Calculated properties

hexagonal Hg$_{3}$Ho [P6$_{3}$/mmc, hexagonal] was studied in the free ion's multiplets, where its free f ion's effective moment at 300 K equals 10.5 μB.
Within ensemble Monte Carlo (on r2SCAN's valleys corrected by HSE06), orthorhombic MgSiN$_{2}$ [Pmc2$_{1}$, orthorhombic] (bands: hse06, direction: fastest, kelvin: 600, field: 100, length: 50) is found to have an electron mobility along the field by Monte Carlo at 600 K of 100 cm²/(V s).
Heusler InPt$_{2}$Sc (temperature: 300) was studied in PET-MAD, anharmonic (SCPH), on a structure that the potential relaxed and DFT didn't, where its lowest static frequency in the superlattice at 300 K by SCPH in a learned potential equals -16 cm⁻¹, its static frequency of the softest mode that doubles the cell at 300 K by SCPH in a learned potential equals 30 cm⁻¹, its anharmonicity σ, with zero-point motion, at 300 K by SCPH in a learned potential equals 0.50, its temperature from which it is stable by SCPH in a learned potential equals 610 K and its anharmonicity σ, without zero-point motion, at 300 K by SCPH in a learned potential equals 0.50.
orthorhombic BiMg$_{3}$Sb$_{5}$ [I2$_{1}$2$_{1}$2$_{1}$, orthorhombic] was studied in r2SCAN's bands fitted to HSE06's (with spin-orbit coupling), where its band gap of the bands used, in HSE06 with spin-orbit coupling equals 1.07 eV.
Within r²SCAN, tetragonal Ag$_{2}$SrBaO$_{4}$ [P4/mmm, tetragonal] is found to have a magnetic moment of 0.00 μB/atom.
tetragonal ZnHgSe$_{2}$ [P4$_{1}$22, tetragonal] was studied in r²SCAN, where its magnetic moment equals 0.00 μB/atom.
Within r2SCAN+rVV10, trigonal MgH$_{2}$ [P-3m1, trigonal] is found to have a shear modulus of 15 GPa and a Young's modulus of 38 GPa.
tetragonal SnIn$_{12}$Ag$_{5}$ [I422, tetragonal] was studied in r2SCAN, for the best-conducting or the mean polarisation, where its energy of the lowest plasmon for the best-conducting or the mean polarisation equals 10.75 eV.
Within the Boltzmann equation for a metal (r2SCAN, scaled by Ziman's formula, with PBEsol's spin-orbit correction), tetragonal AlPt$_{5}$Te$_{2}$ [I4/mmm, tetragonal] (spin-orbit: if heavy) is found to have a phonon-limited resistivity at 77 K by Ziman's formula in r2SCAN, with any correction for spin-orbit coupling of 15.51 μΩ cm.
monoclinic VCaP$_{4}$O$_{12}$ [C2/c, monoclinic] was studied in r2SCAN+U, where its free path beyond which half of the heat is carried at 300 K by the Boltzmann equation in r2SCAN+U equals 2.6 nm and its share of the heat-carrying phonons' scattering that is by four-phonon collisions at 300 K by the Boltzmann equation in r2SCAN+U equals 35.6 %.
Within r2SCANh, monoclinic Nb$_{3}$LiO$_{8}$ [P2$_{1}$/c, monoclinic] is found to have an electronic permittivity of 4.87, a lowest optical vibration at Γ of 62 cm⁻¹ and a highest vibration at Γ, with the longitudinal shift of 928 cm⁻¹.
monoclinic Mg$_{5}$SnO$_{10}$B$_{2}$ [P2/m, monoclinic] (temperature: 300, mass of: Sn, mass: 219.0) was studied in Boltzmann equation in r2SCAN, with Sn's mass set to 219, where its mean lattice thermal conductivity at 300 K by the Boltzmann equation in r2SCAN, with one element's mass changed equals 12.21 W/(m K), its lattice thermal conductivity in its best direction at 300 K by the Boltzmann equation in r2SCAN, with one element's mass changed equals 20.66 W/(m K), its lattice thermal conductivity in its worst direction at 300 K by the Boltzmann equation in r2SCAN, with one element's mass changed equals 4.42 W/(m K), its ratio of the best direction's lattice thermal conductivity to the worst's at 300 K by the Boltzmann equation in r2SCAN, with one element's mass changed equals 4.67, its mean lattice thermal conductivity with one isotope of each element at 300 K by the Boltzmann equation in r2SCAN, with one element's mass changed equals 12.71 W/(m K) and its mean width of the phonons, as a share of their frequency, at 300 K by the Boltzmann equation in r2SCAN, with one element's mass changed equals 1.40 %.
cubic HfFeTe [F-43m, cubic] was studied in r²SCAN, where its electronic permittivity by r2SCAN equals 17.53.
Within r2SCAN+rVV10, tetragonal Ga$_{2}$Zn$_{2}$Te$_{3}$ [I4$_{1}$/amd, tetragonal] is found to have a formation energy of -0.40 eV/atom.
Within r2SCAN+rVV10, orthorhombic TaOF$_{3}$ [Immm, orthorhombic] is found to have a magnetic moment of 0.00 μB/atom.
Within r2SCAN+rVV10, ZnInPS [R3m] is found to have a density of 4.45 g/cm³, an energy above competing phases of 69 meV/atom and a cohesive energy of 3.33 eV/atom.
Within r²SCAN, orthorhombic Cu$_{2}$NaO$_{3}$ [Pmmn, orthorhombic] is found to have a bulk modulus of 54 GPa.
hexagonal Cu$_{3}$CsSe$_{3}$(11-23) [P6$_{3}$/mcm, hexagonal] was studied in r2SCAN+rVV10, where its surface energy equals 0.20 J/m2.
NbMoO4 [P2/c] was studied in r2SCAN+DMFT at 600 K with no U on the anions, paramagnetic, at long wavelengths, where its long-wave refractive index by DMFT equals 2.67.
trigonal Al$_{3}$ScN$_{4}$ [P3m1, trigonal] was studied in HSE, where its computed band gap equals 4.64 eV.
Within optB86b-vdW, rhombohedral Nb$_{4}$As$_{3}$Te$_{2}$ [R3m, rhombohedral] is found to have a magnetic moment of 0.00 μB/atom.
Cd4SeS3 [I-42m] was studied in an optimally tuned hybrid (PBE-based), where its tuned share of exact exchange at short range equals 30.2 % and its spread of the Wannier function that it's tuned on equals 2.74 Å².
Within r²SCAN, the (201) surface of Zr3S4 [Cmmm] is found to have a work function of 3.58 eV.
Within HSE06 with spin-orbit coupling where it matters, at 300 K, TiSe2S [P21/m] (carriers: both) is found to have a density-of-states mass of the electrons in HSE06 of 1.62 mₑ and a density-of-states mass of the holes in HSE06 of 2.08 mₑ.
trigonal Rb$_{9}$Cs$_{8}$O$_{4}$ [P-3, trigonal] (wavelength: 633, thickness: 10) was studied in r²SCAN, where its least plasma energy over polarisations equals 0.31 eV, its ratio of the second-greatest to the greatest of the three principal plasma energies equals 1, its width of the clear window above the lowest plasmon equals 2.01 eV, its reflectance at 633 nm equals 46 %, its plasmonic quality −ε1/ε2 at 633 nm equals 1.08 and its lightness L* equals 58.
tetragonal YbBaF$_{4}$ [I4$_{1}$/amd, tetragonal] was studied in r²SCAN, where its shear modulus equals 30 GPa and its Young's modulus equals 79 GPa.
Within HSE, Tm2SnS5 (thulium tin sulfide) [Imm2] is found to have a density of 5.00 g/cm³ and an energy above competing phases of 27 meV/atom.
In the lab, HgIn2Te4 (I-4) shows a band gap of 0.86 eV (defect chalcopyrite (uncertain), 298 K). defect chalcopyrite HgIn2Te4 [I-4] was studied in evGW0, where its computed band gap equals 1.52 eV.
Within linear response in r2SCAN, monoclinic Ag$_{2}$Cs$_{3}$ [C2/m, monoclinic] (spin-orbit: if heavy) is found to have an electron-phonon coupling λ in r2SCAN, with any correction for spin-orbit coupling of 0.16.
PtBi2 [P31m] was studied in phonons alone in r2SCAN, at 300 K, where its mean free path of electrons at 300 K in r2SCAN equals 6.4 nm.
cubic TiZr$_{7}$Ba$_{8}$O$_{24}$ [Pm-3m, cubic] was studied in r²SCAN, where its formation energy equals -3.57 eV/atom.
tetragonal MnCaSiS$_{4}$ [I-4, tetragonal] was studied in r²SCAN, where its density equals 2.74 g/cm³ and its cohesive energy equals 4.43 eV/atom.